Calculated properties

We ran r²SCAN+rVV10 on one V atom on free-standing monolayer 1T-PtS2 with two S vacancies, one in each face and as close as they can be (where it lands, in a periodic sheet of 46 atoms) and found that its highest occupied level relative to vacuum on the atom side is -5.96 eV and its LUMO level, with the atom-side vacuum level as zero is -4.87 eV.